First-principles data

Q: What does r²SCAN give for La$_6$CoNiSn$_2$ in I4/mmm?
A: The La 5d partial density of states at the Fermi level per eV per La atom is 0.52, the La 4f partial density of states at the Fermi level per eV per La atom is 0.076, the Co 3d partial density of states at the Fermi level per eV per Co atom is 0.22, the Ni 3d partial density of states at the Fermi level per eV per Ni atom is 0.099, the Sn 5s partial density of states at the Fermi level per eV per Sn atom is 0.004 and the Sn 5p partial density of states at the Fermi level per eV per Sn atom is 0.13.

Task: estimate the r²SCAN result for Ba$_6$Ca$_7$ in R$\bar{3}$m.
Answer: Ba 5d partial density of states at the Fermi level per eV per Ba atom 0.77 and Ca 3d partial density of states at the Fermi level per eV per Ca atom 0.34

Task: estimate the r²SCAN result for ZrPdZn in P6$_3$/mmc.
Answer: Zr 4d partial density of states at the Fermi level per eV per Zr atom 1.15, Pd 4d partial density of states at the Fermi level per eV per Pd atom 0.23 and Zn 3d partial density of states at the Fermi level per eV per Zn atom 0.009

Q: What does r²SCAN give for Sc$_3$Ga$_4$Ge$_2$ in P$\bar{6}$2m?
A: The Sc 3d partial density of states at the Fermi level per eV per Sc atom is 0.79, the Ga 4s partial density of states at the Fermi level per eV per Ga atom is 0.046, the Ga 4p partial density of states at the Fermi level per eV per Ga atom is 0.14, the Ge 4s partial density of states at the Fermi level per eV per Ge atom is 0.010 and the Ge 4p partial density of states at the Fermi level per eV per Ge atom is 0.12.

Q: What does r²SCAN give for Sr$_2$Cu$_5$Zn$_4$ in Fmmm?
A: The Sr 4d partial density of states at the Fermi level per eV per Sr atom is 0.54, the Cu 3d partial density of states at the Fermi level per eV per Cu atom is 0.082 and the Zn 3d partial density of states at the Fermi level per eV per Zn atom is 0.007.

Q: What does r²SCAN give for HfVAl in Amm2?
A: The Hf 5d partial density of states at the Fermi level per eV per Hf atom is 0.84, the V 3d partial density of states at the Fermi level per eV per V atom is 0.88 and the Al 3p partial density of states at the Fermi level per eV per Al atom is 0.22.

Task: estimate the r2SCAN+rVV10 result for SrCuMnTe$_3$ in Cmcm.
Answer: Sr 4d partial density of states at the Fermi level per eV per Sr atom 0.13, Cu 3d partial density of states at the Fermi level per eV per Cu atom 0.27, Mn 3d partial density of states at the Fermi level per eV per Mn atom 0.24, Te 5s partial density of states at the Fermi level per eV per Te atom 0.010 and Te 5p partial density of states at the Fermi level per eV per Te atom 0.61

Task: estimate the r²SCAN result for Mg$_2$Ni$_2$AuZn$_5$ in P4/mbm.
Answer: Ni 3d partial density of states at the Fermi level per eV per Ni atom 0.46, Au 5d partial density of states at the Fermi level per eV per Au atom 0.065 and Zn 3d partial density of states at the Fermi level per eV per Zn atom 0.008

Task: estimate the r²SCAN result for TiFe4Sn in F-43m.
Answer: Ti 3d partial density of states at the Fermi level per eV per Ti atom 0.32, Fe 3d partial density of states at the Fermi level per eV per Fe atom 0.32, Sn 5s partial density of states at the Fermi level per eV per Sn atom 0.011 and Sn 5p partial density of states at the Fermi level per eV per Sn atom 0.29

Task: estimate the r²SCAN result for Sc$_3$Mg$_3$Rh$_2$ in P$\bar{6}$2m.
Answer: Sc 3d partial density of states at the Fermi level per eV per Sc atom 0.88 and Rh 4d partial density of states at the Fermi level per eV per Rh atom 0.24

Task: estimate the r²SCAN result for Sr$_2$NiZn$_6$Ga in R$\bar{3}$m.
Answer: Sr 4d partial density of states at the Fermi level per eV per Sr atom 0.71, Ni 3d partial density of states at the Fermi level per eV per Ni atom 0.60, Zn 3d partial density of states at the Fermi level per eV per Zn atom 0.009, Ga 4s partial density of states at the Fermi level per eV per Ga atom 0.023 and Ga 4p partial density of states at the Fermi level per eV per Ga atom 0.41

Q: What does r²SCAN give for PdGa2 in Fm-3m?
A: The Pd 4d partial density of states at the Fermi level per eV per Pd atom is 0.18, the Ga 4s partial density of states at the Fermi level per eV per Ga atom is 0.075 and the Ga 4p partial density of states at the Fermi level per eV per Ga atom is 0.33.